Computed values

r2SCAN run on CrNi6Zn (P4/mmm) finished: formation energy = -0.1 eV per atom
LDA run on TiWRe2 (Fm-3m), neutral titanium-site vacancy (V_Ti) finished: change of the net moment by a vacancy = 0.00 μB